Computed values

| compound | space group | case | theory | remark | result |
|---|---|---|---|---|---|
| amorphous HfO2 with 6.7×10¹⁴ OH/cm² | - | reaction O-H* + AlMe2(OiPr) → O-AlMe(OiPr)* + CH4 (AlMe2(OiPr) = isopropoxodimethylaluminium), 1.19 nm² periodic slab model | optB88-vdW//r²SCAN+rVV10 | r2SCAN+rVV10 missed its lab check on barriers; includes a rearrangement of the surface; one patch of a glass that a learned potential made | activation barrier from the adsorbed state 0.97 eV |
| low-density amorphous InGaZnO4 (5.24 g/cm³) | - | In atom (bonded to 5 O at 2.07 to 2.36 Å), pristine, quenched model 5 | LAK on r²SCAN geometries | such values missed their lab check, which had only other elements; a learned potential made the glass | C_Q(¹¹⁵In) -153 MHz |
| Ga dangling bond back-bonded to three N atoms near the interface of SiO2 on the polar faces of GaN | - | 0.7 Å into the GaN from interface 1, the Ga face, (0001), of GaN against SiO2, total charge 0, reaction: Ga• + H2 → Ga-H + H | r²SCAN+rVV10 | one path at one site in one model; the released atom ends up bonded, not free; the reactants have a lower arrangement; not checked against measurements | energy of the initial state with respect to the neutral dangling bond plus free H2 0.38 eV |
| aqueous conversion of [CdF(OH)(H2O)3] (distorted trigonal bipyramidal, singlet) to [CdF(OH)(H2O)] (T-shaped, singlet) | - | balancing H2O in the liquid state | PBE0-D3(BJ)/SMD//B3LYP-D4 with no outer waters | not checked against measurements; a structure keeps a stray imaginary mode | standard Gibbs free energy change at 25 °C 5.4 kJ mol⁻¹ |
| gas-phase formation of Rh(CH2CHCH2)2(NH2NH) and CH3CHCH2 from Rh(CH2CHCH2)3 and N2H4 by protonolysis | - | - | transition-state theory with Eckart tunneling on ωB97M-V//ωB97X-D3(BJ) | this method missed its lab check on rates | log10 of the high-pressure-limit rate constant (cm³ molecule⁻¹ s⁻¹) at 100 °C -25.0; log10 of the high-pressure-limit rate constant (cm³ molecule⁻¹ s⁻¹) at 200 °C -23.0; log10 of the high-pressure-limit rate constant (cm³ molecule⁻¹ s⁻¹) at 300 °C -21.6; log10 of the high-pressure-limit rate constant (cm³ molecule⁻¹ s⁻¹) at 400 °C -20.5 |
| polar orthorhombic (Pca21) HfO2 with Lu on 12.5% of the cation sites and Ta on 12.5% of the cation sites | - | stress-free, one quasi-random Hf24Lu4Ta4O64 cell, uniform polarization reversal through the tetragonal structure | HSE06 on r²SCAN+rVV10 geometries | - | calculated band gap Eg (at the transition state) 5.44 eV |
| the reaction RuH(PF3)4* → Ru(PF3)4* + H* on Ru(0001) | - | - | r²SCAN+rVV10//rev-vdW-DF2 | this method puts whole depositions too far uphill; a bond is so stretched that an adsorbate may be little more than its pieces | reaction energy at infinite separation of the adsorbed species -0.32 eV |
| gas-phase reaction ZnMe(hfac) → ZnMe + hfac | - | hfac: hexafluoroacetylacetonato | CCSD(T)//PBE0-D3(BJ) | not checked against measurements | BDE at 298 K 448.9 kJ mol⁻¹ |
| gas-phase bond cleavage in CuHF⁻ yielding CuF + H⁻ | - | - | ωB97M-V//ωB97X-D3(BJ) | not checked against measurements | energy change on dissociation at 0 K 4.09 eV |
| β-Si3N4(0001) surface terminated with 6.0 NH2 and 6.0 NH per nm² | - | band of the antisymmetric C-H stretch of CH3 bonded to N (the highest in wavenumber of 3 such; one mode per cell) at the reacting site after the step N-H* + HfCp(NMe2)3 → N-Hf(C5H5)(NMe2)2* + HNMe2, slab model with a cell area of 1.5 nm² | r²SCAN+rVV10 | the product may have lower forms | average bond length for the stretching mode 1.092 Å; longitudinal interatomic force constant (Cartesian IFC) of the bond 30.0 eV/Å² |
| tetragonal dizirconium silicide (Zr2Si) | I4/mcm, No. 140 | Zr-rich by 0.2 at.% | RPBE + transition-state theory with r²SCAN vibrations | the same calculation in r2SCAN missed its lab check on diffusion in compounds; a lower path may exist | Arrhenius activation energy of the c-axis mass-transport diffusion coefficient of complete formula units (not a tracer coefficient) at 300 °C 1.96 eV; common logarithm of the c-axis net-transport diffusivity (not the tracer value) of whole formula units in cm²/s at 100 °C -31.1; common logarithm of the c-axis net-transport diffusivity (not the tracer value) of whole formula units in cm²/s at 300 °C -21.7; common logarithm of the c-axis net-transport diffusivity (not the tracer value) of whole formula units in cm²/s at 400 °C -19.1 |
| zincblende GaN with 12.5% B cation substitution | - | zero pressure, one Ga42B6N48 SQS | DFT (PBEsol) | not checked against measurements | energy relative to the wurtzite-type (B4) structure -1.1 meV per formula unit |
| a-Al2O3/a-InGaZnO4 stack | - | Al atom (bonded to 4 O at 1.74 to 1.80 Å; 1.9 Å into the amorphous Al2O3 from the interface) in a stack | hybrid DFT (HSE06) | one small model of the interface | IAO-derived net atomic charge q(Al) in the ground state 1.36 e |
| 4H-carborundum | - | hydrogen at an interstitial site (H_{i}), 4H polytype, charge state -1 | HSE06 (partly with r²SCAN force constants) + T-matrix | not checked against measurements; the defect's scattering is probably a little low; a weak resonance can come from the cell's size | resonance frequency for phonon scattering 6.9 THz |
| monoclinic zirconium oxide | - | hydrogen at an interstitial site adjacent to nitrogen replacing oxygen (H_{i}–N_{O}), charge +1, spin 1/2, on the O site with 3 Zr at a mean 2.09 Å, about C1 symmetry, nucleus: Zr with 6 O at 2.05 to 2.23 Å and 1 N at 2.37 Å, 2.37 Å from the atom with the most spin | r²SCAN on HSE06 geometries | this charge is never the stable one | quadrupole interaction constant eQV_zz/h for zirconium-91 -36.7 MHz; Voronoi spin population of the atom 0.006 electrons |
| the gas-phase dissociative ionization e⁻ + H2CS → HCS + H⁺ + 2 e⁻ | - | - | CCSD(T)//ωB97X-D3(BJ) | not checked against measurements | minimum energy thermochemically required for the reaction at 0 K 17.50 eV |
| an isolated pair of neutral H and Pt atoms | - | lowest electronic state found, classical scattering by the repulsive part of the potential, by centre-of-mass energy | scalar-relativistic r²SCAN | not checked against measurements | transport cross section at 100 eV 1.16 Å²; transport cross section at 300 eV 0.593 Å²; transport cross section at 1000 eV 0.233 Å²; transport cross section at 3000 eV 0.0860 Å² |
| BF3 on clean Ta-terminated θ-TaN(0001) | - | 1.12 intact molecules per nm² | r²SCAN+rVV10 | the surface is metastable, as it has a lower form | shortest adsorbate–surface B–Ta distance 2.49 Å; shortest adsorbate–surface F–Ta distance 2.26 Å; largest B-F bond length change upon adsorption 0.110 Å |
| the gas-phase dissociative electron attachment e⁻ + BFBr2 → BFBr + Br⁻ | - | - | PBE0-D3(BJ)//ωB97X-D3(BJ) | not checked against measurements | minimum energy thermochemically required for the reaction at 0 K 1.00 eV |
| nickel disilicide (NiSi2) | - | (132) slab, fluorite structure, unreconstructed, terrace ending in a whole Si-Ni-Si layer, vicinal to (111), lowest-energy edge termination in PBEsol at midway chemical potentials, whose least coordinated atom is Si with 5 neighbours, stoichiometric | RPBE on rescaled PBEsol geometries | not checked against measurements | specific surface energy 1.09 J/m2 |
| the gas-phase dissociative electron attachment e⁻ + CCl2I → CCl2⁻ + I | - | - | B2GP-PLYP-D3(BJ)//ωB97X-D3(BJ) | not checked against measurements | minimum energy thermochemically required for the reaction at 0 K 0.08 eV |
| layered hexagonal phase of AlN with a lutetium cation fraction of 33.3%, constrained to stay flat | - | +3% biaxial strain relative to the wurtzite phase's (0001) plane, one Al32Lu16N48 SQS cell | r²SCAN+rVV10 | not checked against measurements | a lattice parameter 3.411 Å; unit-cell edge c 4.533 Å |
| Al3Y | P63/mmc | interstitial C | DFT (PBEsol) | not checked against measurements | formation energy above that of the most favorable C site, at the Al-rich extreme where the formation energy of a native defect falls to zero 0.00 eV; formation energy above that of the most favorable C site, at the Y-rich extreme where the formation energy of a native defect falls to zero 0.00 eV; defect formation energy relative to the lowest-energy C site, with chemical potentials halfway between their extremes 0.00 eV |
| gaseous MoPhCl5 | - | name: pentachloro(phenyl)molybdenum | ωB97M-V//ωB97X-D3(BJ) | - | carbon 2p content of the orbital vacated by vertical electron removal 86 %; chlorine 3p content of the orbital vacated by vertical electron removal 11 %; √⟨r²⟩ of the orbital emptied upon vertical ionization 2.1 Å |